First-principles data

Calculations on Ag5Au2Zn5 (space group C2/m) with DFT (r2SCAN) yield an electric field gradient (EFG) V_zz at gold nuclei of 6.58 ×10²¹ V/m², an asymmetry parameter η of the Au EFG tensor of 0.25, a magnitude of e²qQ/h at the Au site of 87.1 MHz and a highest zero-field quadrupole resonance frequency of the Au nuclei of 44.0 MHz.
With DFT (r2SCAN), we obtain for recoil-free γ-ray resonance absorption by iridium-193 in Co2Ir (space group C2/m) an Ir quadrupole splitting of 0.65 mm/s, an electric field gradient (EFG) V_zz at iridium nuclei of 4.21 ×10²¹ V/m² and an asymmetry parameter η of the Ir EFG tensor of 0.20.
With HSE06 with spin–orbit coupling, we obtain for Y2CuInS4 (space group Cmcm) an intrinsic σ/τ along the a axis at 600 K of 1.6e-05 ×10¹⁸ per Ω m s, an undoped conductivity σ along lattice vector b divided by scattering time τ at 600 K of 9.1e-06 ×10¹⁸ per Ω m s and a ratio of c-axis electrical conductivity to relaxation time at 600 K without doping of 2.4e-06 ×10¹⁸ per Ω m s.
With DFT (r2SCAN), we obtain for recoil-free γ-ray resonance absorption by gold-197 in MgPd3Au3 (space group P63/m) an Au quadrupole splitting of 0.77 mm/s, an electric field gradient (EFG) V_zz at gold nuclei of 7.23 ×10²¹ V/m² and an asymmetry parameter η of the Au EFG tensor of 0.01.
With DFT (r2SCAN), we obtain for ErNi2Ge2 (space group I4/mmm) a hyperbolic spectral bandwidth Δ(ħω) of 0.00 eV.
With hybrid DFT (HSE06), we obtain for a V(Be) center in ordered BeSn0.5Si0.5As2 (space group I-4) (site 2c at 0 0.5 0.25) (remark: further charges may be stable) a (+2/0) level relative to the valence band maximum of 0.07 eV, a (+2/0) level's depth below the conduction band minimum of 1.24 eV, a (0/-1) level relative to the valence band maximum of 0.29 eV, a (0/-1) level's depth below the conduction band minimum of 1.03 eV, a (-1/-2) level relative to the valence band maximum of 0.47 eV and a (-1/-2) level's depth below the conduction band minimum of 0.84 eV.
With DFT (r2SCAN), we obtain for CaAuIn4 (space group Cmcm) a magnitude of e²qQ/h at the Au site of 46.3 MHz and a highest zero-field quadrupole resonance frequency of the Au nuclei of 23.7 MHz.
Calculations on electrons in Zn4In2O7 (space group P63/mmc) with r2SCAN with spin–orbit coupling yield a thermoelectric power (TEP) at 900 K with doping of 1e+20 per cubic centimetre of -88 μV K⁻¹.
Calculations on V2CrGa (space group P42/mmc) with r2SCAN with spin–orbit coupling yield an anisotropy energy E_ani of 0.019 meV per magnetic atom.
Calculations on recoil-free γ-ray resonance absorption by gold-197 in AuIn (space group Pnma) with DFT (r2SCAN) yield an Au quadrupole splitting of -0.90 mm/s, an electric field gradient (EFG) V_zz at gold nuclei of -7.88 ×10²¹ V/m² and an asymmetry parameter η of the Au EFG tensor of 0.71.
With r2SCAN with HSE06 band edges, we obtain for a vanadium atom occupying an Al lattice site in theta-Al2O3 (space group C2/m) (site 4i at 0.34 0 0.18, in the growth that favours it most) (remark: further charges may be stable) a ΔH_f (E_F = E_VBM + E_g/2) of 0.33 eV.
With r2SCAN with spin–orbit coupling, we obtain for YCuOS (space group P4/nmm) an intrinsic σ/τ along the a axis at 900 K of 5.6e-05 ×10¹⁸ per Ω m s and a ratio of c-axis electrical conductivity to relaxation time at 900 K without doping of 2e-05 ×10¹⁸ per Ω m s.
With r2SCAN+rVV10, we obtain for orthorhombic dimolybdenum carbide (010)/cubic aluminum phosphide (110) (remark: this method failed a lab check: work of separation) a work of separation of 2.63 J/m2.
Calculations on W2RhIr (space group Pmm2) with DFT (r2SCAN) yield an electric field gradient (EFG) V_zz at iridium nuclei of -6.00 ×10²¹ V/m², an asymmetry parameter η of the Ir EFG tensor of 0.24, a magnitude of e²qQ/h at the Ir site of 118 MHz and a highest zero-field quadrupole resonance frequency of the Ir nuclei of 59.7 MHz.
Calculations on Be2TeS (space group I-42d) with DFT (r2SCAN) yield a maximum electro-optic figure of merit n³r/ε (ε along the field) of 0.79 pm/V.
With HSE06 with spin–orbit coupling, we obtain for Sr2BiGaO6 (space group I4/m) an undoped Seebeck coefficient at 900 K of -779 μV K⁻¹.
Calculations on Mg3IrIn (space group P21/m) with DFT (r2SCAN) yield an electric field gradient (EFG) V_zz at iridium nuclei of -6.80 ×10²¹ V/m², an asymmetry parameter η of the Ir EFG tensor of 0.03, a magnitude of e²qQ/h at the Ir site of 134 MHz and a highest zero-field quadrupole resonance frequency of the Ir nuclei of 67.1 MHz.
Calculations on Ba3AlSb3 (space group Cmce) with HSE06 with spin–orbit coupling yield an undoped Seebeck coefficient at 600 K of -23 μV K⁻¹.
Calculations on a neutral Ti vacancy in NiTi3S6 (space group R-3) (site 3b at 0 0 0.5, Ti-rich) with DFT (r2SCAN) (remark: ends as Ni on Ti's site, 4.4 Å from a vacancy of Ni) yield an E_form of 3.90 eV.
With r2SCAN with HSE06 band edges, we obtain for a V(Hf) center in Hf3SnO8 (space group P2) (site 1a at 0 0 0) a (+4/+3) level relative to the valence band maximum of 0.98 eV and a (+4/+3) level's depth below the conduction band minimum of 4.53 eV.
Calculations on Li3MnV2S6 (space group C2/m) with hybrid DFT (HSE06) yield a computed min. direct gap of 1.12 eV.
Calculations on eldfellite (NaFe(SO4)2) (at 300 K) with r2SCAN+U yield a median mean free path of heat-carrying phonons of 4.6 nm and a median lifetime of heat-carrying phonons of 1.6 ps.
With HSE06 with spin–orbit coupling, we obtain for electrons in SrCd2P2 (space group P-3m1) a thermoelectric power (TEP) at 600 K with doping of 1e+18 per cubic centimetre of -376 μV K⁻¹, a thermoelectric power (TEP) at 600 K with doping of 1e+19 per cubic centimetre of -215 μV K⁻¹ and a thermoelectric power (TEP) at 600 K with doping of 1e+20 per cubic centimetre of -132 μV K⁻¹.
With r2SCAN with spin–orbit coupling, we obtain for Ni2Pt3Ag (space group P-3m1) a magnetic anisotropy constant K of 2.11 MJ/m³, an anisotropy energy E_ani of 0.57 meV per magnetic atom, a μ₀H_K of 16 T, a magnetic hardness parameter of 4.85 and a theoretical maximum energy product of 22 kJ/m³.
With DFT (r2SCAN), we obtain for recoil-free γ-ray resonance absorption by gold-197 in TaAuAl (space group I4mm) an Au quadrupole splitting of -0.71 mm/s, an electric field gradient (EFG) V_zz at gold nuclei of -6.72 ×10²¹ V/m² and an asymmetry parameter η of the Au EFG tensor of 0.00.
With r2SCAN with spin–orbit coupling, we obtain for TaMnGe (space group Pnma) a magnetic anisotropy constant K of 1.55 MJ/m³, an anisotropy energy E_ani of 0.43 meV per magnetic atom, a μ₀H_K of 6.8 T, a magnetic hardness parameter of 2.45 and a theoretical maximum energy product of 64 kJ/m³.
With HSE06 with spin–orbit coupling, we obtain for CB electrons in ordered SnTe0.2S0.8 (space group C2/m) a thermoelectric power (TEP) at 300 K with doping of 1e+21 per cubic centimetre of -33 μV K⁻¹.
Calculations on K3TiV2O8 (space group C2/m) with r2SCAN+U shifted to the HSE06 gap yield a computed absorption onset relative to the band gap of 0.35 eV, a direct optical absorption onset E_onset at 10 μm⁻¹ of 2.10 eV, a 589 nm absorption coefficient due to k-conserving transitions of 12 per μm and an ideal solar conversion efficiency of a 0.5 micron thick PV cell without phonon-assisted absorption of 20.8 %.
Calculations on ZnTi(SO4)3 (space group R3c) with DFT (r2SCAN) yield a √⟨u_c²⟩ of Zn at 298 K of 0.094 Å, a u_rms,⊥c(Zn, 298 K) of 0.102 Å, a √⟨u_c²⟩ of Ti at 298 K of 0.068 Å, a u_rms,⊥c(Ti, 298 K) of 0.076 Å, a √⟨u_c²⟩ of S at 298 K of 0.077 Å and a u_rms,⊥c(S, 298 K) of 0.086 Å.
With r2SCAN+rVV10, we obtain for tetragonal dimolybdenum nitride (101)/monoclinic vanadium tetrasulfide (11-1) an interfacial dipole shift of -0.97 eV.
Calculations on TaFeRuIr (space group Pmmm) with r2SCAN with spin–orbit coupling yield a magnetic anisotropy constant K of 1.34 MJ/m³ and an anisotropy energy E_ani of 0.48 meV per magnetic atom.
Calculations on RbBaFeH6 (space group F-43m) with DFT (r2SCAN) yield a magnitude of e²qQ/h at the Ba site of 12.9 MHz, a highest zero-field quadrupole resonance frequency of the Ba nuclei of 6.47 MHz, an electric field gradient (EFG) V_zz at iron nuclei of 12.2 ×10²¹ V/m², an asymmetry parameter η of the Fe EFG tensor of 0.00, an electric field gradient (EFG) V_zz at hydrogen nuclei of 0.86 ×10²¹ V/m² and an asymmetry parameter η of the H EFG tensor of 0.03.